DFT results

An added F atom (bonded to 1 Si at 1.58 Å; 5.8 Å into the amorphous SiO2 from the interface) at an O dangling bond (backed by one Si) with F in place of the O (charge 0; 5.8 Å into the amorphous SiO2 from the interface) in a stack of SiO$_2$/Si$_{0.75}$Ge$_{0.25}$(110) system with the in-plane lattice parameter fixed to that of Si was studied in HSE06 ΔSCF (remark: atoms' shifts narrowly missed their lab check; one small model of the interface), where its F 1s BE referenced to the Si$_{0.75}$Ge$_{0.25}$ VBM (calibrated to a single experimental peak) equals 686.57 eV.

An F atom (bonded to Cl, and to Zr of the surface; one of 2 alike) of intact adsorbed ClF3 on bare monoclinic ZrO2(-111) (coverage 0.75 per nm²) was studied in r²SCAN ΔSCF on r²SCAN+rVV10 geometries (remark: its lab check passed, but had no case like this; at best metastable, as a reacted form is lower; less sure, as electrons probably drifted into a level that the hole pulls down), where its E$_B$(F 1s) (adsorbate-free surface E$_{vac}$ = 0, calibrated to one experimental line) equals 689.79 eV.

Within HSE06 ΔSCF on r²SCAN+rVV10 geometries, an F atom (bonded to Si of the surface; one of 3 alike) of reacted ClF3 (split into Cl (on Si) and 3 × F (on Si)) on F–Si(100)(2×1) with one Si–F bond per dimer atom (θ = 0.85 nm⁻²) (remark: other products may be lower) is found to have an E$_B$(F 1s) (adsorbate-free surface E$_{vac}$ = 0, calibrated to one experimental line) of 692.29 eV.

An F atom (bonded to B; F-B 1.38 Å; one of 2 alike) of intact adsorbed BF3 on GaAs(110) (clean surface) (θ = 0.74 nm⁻²) was studied in r²SCAN ΔSCF on r²SCAN+rVV10 geometries (remark: its lab check passed, but had no case like this), where its E$_B$(F 1s) (adsorbate-free surface E$_{vac}$ = 0, calibrated to one experimental line) equals 690.92 eV.

Within r²SCAN ΔSCF on r²SCAN+rVV10 geometries, an F atom (in CHF2; bonded to C; accepting an H bond from O; one of 2 alike) of reacted CF2 (turned into CHF2 (with H from the slab, on O)) on TiN(111), with a full layer of O in the places of the next N, and H on one O in three (coverage 1.08 per nm²) (remark: its lab check passed, but had no case like this; an idealized termination; other products may be lower; the hole is probably overscreened in this small cell) is found to have an E$_B$(F 1s) (E$_F$ = 0, calibrated to one experimental line) of 688.01 eV.

Within HSE06 ΔSCF, an added F atom (bonded to 2 In at 2.10 to 2.24 Å with an angle of 111°; 0.9 Å into the amorphous InGaZnO4 from the interface) at an O vacancy with added 2 F (charge 0; at the interface) in a stack of amorphous SiO2 on amorphous InGaZnO4 (model 2) (remark: atoms' shifts narrowly missed their lab check; one small model of the interface) is found to have a F 1s peak position (binding energy, amorphous InGaZnO$_4$ VBM at zero, calibrated to one experimental peak) of 681.86 eV.

Within r²SCAN ΔSCF on r²SCAN+rVV10 geometries, an F atom (bonded to Mo, and to Ga of the surface; F-Mo 2.10 Å, F-surface Ga 1.95 Å) of intact adsorbed MoF6 on GaN(10$\bar{1}$0) (clean surface) (θ = 1.01 nm⁻²) (remark: its lab check passed, but had no case like this) is found to have an E$_B$(F 1s) (adsorbate-free surface E$_{vac}$ = 0, calibrated to one experimental line) of 690.23 eV.

A surface F atom (bonded to Hf, and to Ta of the adsorbate; 0.1 Å above the adsorbate-free surface's top heavy atom) beside intact adsorbed TaCl5 on fluorinated ($\bar{1}$11) surface of monoclinic HfO$_2$ with 18.3 F atoms per nm² (θ = 0.76 nm⁻²) was studied in HSE06 ΔSCF on r²SCAN+rVV10 geometries (remark: its lab check passed, but had no case like this; the surface is metastable, as it has a lower form; partly dissociated, with a bond stretched by over 18%; a bond of the surface opens), where its E$_B$(F 1s) (adsorbate-free surface E$_{vac}$ = 0, calibrated to one experimental line) equals 692.98 eV.